DFT results

Hf2Si2O5N2 (amorphous), reaction Si-O + H2 → Si-H + H-O of one molecule with one Si-O bond, at one 1.64 Å bond picked for a low transition state, with the attacked Si bonded to 3 O and 1 N, and the leaving O to 1 Si and 2 Hf at angles of 90° and 138° to the bond
functional: PBE0-D3(BJ) on r²SCAN+rVV10 geometries
remark: a learned potential made the glass; the attacked bond doesn't fully break
calculated gap of the cell at Γ (at the transition state): 5.00 eV
calculated gap of the cell at Γ (in the product): 5.03 eV

HCHO adsorbed on Mo(110) precovered with 2.3 acac per nm², 1.75 nm² cell, acac: acetylacetonate
functional: RPBE//rev-vdW-DF2
remark: the same calculation in rev-vdW-DF2 missed its lab check on clean surfaces; the layer has a lower arrangement that the search missed
adsorption energy (negative if bound): -0.76 eV

Bi3 Sb1 Te6 (R-3m), silver interstitial defect, an ordered alloy, with the pure elements as reservoirs
functional: rev-vdW-DF2 with HSE06 band edges
remark: a lower state may be missing; not checked against measurements
formation energy with Fermi level in mid gap: 0.42 eV
most stable charge with Fermi level in mid gap: 1 e

tungsten carbide (P-6m2), Hf in solid solution, rich limits set by the pure elements or spontaneous vacancies, ignoring other compounds
functional: RPBE on r²SCAN geometries
remark: the same calculation in r2SCAN missed its lab check; may not be converged with the cell's size; this route is in doubt
equilibrium activation energy of diffusion by W vacancies, from its most stable site (W-rich): 9.28 eV
equilibrium activation energy of diffusion by W vacancies, from its most stable site (C-rich): 8.87 eV

titanium disilicide (Fddd), Al randomly substituted for Si, 2.9 per 100 lattice sites, or 4% of the Si sites
functional: PBEsol
density: 4.14 g/cm³
volume change from the perfect crystal with as many sites (uncertain by 0.5 points or more): 0.9 %

amorphous In-Ga-Zn-O (In:Ga:Zn = 1:1:2), O atom (of those within 4 Å) whose 1s level changes most at an O vacancy holding two H (charge 0)
functional: LAK ΔSCF on r²SCAN geometries
remark: not checked against measurements; a learned potential made the glass; some sites include a lasting rearrangement of the glass
core-level O 1s binding-energy shift (relative to its element's mean in the defect-free film, mean over 8 sites): -0.11 eV
core-level O 1s binding-energy shift (relative to its element's mean in the defect-free film, lowest of 8 sites): -0.82 eV
core-level O 1s binding-energy shift (relative to its element's mean in the defect-free film, highest of 8 sites): 0.34 eV
scatter (1σ) of the core-level O 1s binding-energy shift (over 8 sites): 0.46 eV

monolayer boron phosphide on a polar monolayer of α-In2Se3-type Ga2S3, 2×2 on √3×√3 cells, rotated by 30°, the polar layer strained to fit, the polar layer's dipole away from boron phosphide, which lies on its sixfold side
functional: HSE06-D3(BJ) on r²SCAN+rVV10 geometries
remark: not checked against measurements
electrostatic potential step (vacuum above minus below): -1.419 V

amorphous indium gallium oxide with an atomic In:Ga ratio of 1:1, hydroxyl's H at interstitial H (charge +1)
functional: LAK on r²SCAN geometries
remark: such values missed their lab check, which had only other elements; a learned potential made the glass; some sites include a lasting rearrangement of the glass
size of the quadrupole coupling C_Q of ²H (mean over the 5 sites where its O is bonded to 3 In): 0.232 MHz
size of the quadrupole coupling C_Q of ²H (mean over the 9 sites where its O is bonded to 1 In and 1 Ga): 0.211 MHz